Calculated properties

At the r2SCAN level, B1 indium(II) selenide shows a colour CIELAB (L*) of 48, a colour CIELAB (a*) of -5, a colour CIELAB (b*) of -32 and a colour CIELAB (C*) of 33.

According to r2SCAN, Na2NpPuN4 (#10) has an elastic constant (C46) of -27.6 GPa.

According to r2SCAN, Ca4Co3C5 (P-1) has a bulk modulus of 82 GPa.

At the HSE06 level, K6O3F (P21/m) shows a sizes of the largest moments within atomic spheres (O) of 0.56 μB.

According to r²SCAN+rVV10, Ca2CeBr6 (#12) has a formation energy of -2.15 eV per atom.

At the r2SCAN level, Ta2Nb2In (C2/m) shows a resistivity times mean free path along worst axis of 15.2 ×10⁻¹⁶ Ω m².

According to r²SCAN+U, CuNi3O6 (#65) has a field gradient Vzz (Cu) of -13.5 ×10²¹ V/m², a field gradient's asymmetry (Cu) of 0.28, a quadrupole coupling size (Cu) of 71.8 MHz and a highest NQR line (Cu) of 36.4 MHz.

According to r²SCAN+rVV10, Cs2YAcS4 (#10) has a mean electron effective mass of 0.54 electron masses.

At the r2SCAN level, SrPt3Au2 (#191) shows a mean Bader charge (Sr) of 1.51 e, a mean Bader charge (Pt) of -0.34 e and a mean Bader charge (Au) of -0.25 e.

At the HSE06 level, K2WOCl5 (#107) shows a sizes of the largest moments within atomic spheres (W) of 0.31 μB.

According to r2SCAN, CaRu4B4 (#137) has a quadrupole coupling size (Ru) of 108 MHz, a highest NQR line (Ru) of 32.5 MHz, a field gradient Vzz (B) of 0.56 ×10²¹ V/m², a field gradient's asymmetry (B) of 0.65, a quadrupole coupling size (B) of 0.545 MHz and a highest NQR line (B) of 0.291 MHz.

At the r²SCAN+rVV10 level, CsNaBi (#2) shows an electron mass (at 15° from [110]) of 0.18 m_e, an electron mass (at 6° from [1−11]) of 0.23 m_e and an electron mass (at 9° from [1−1−1]) of 0.31 m_e.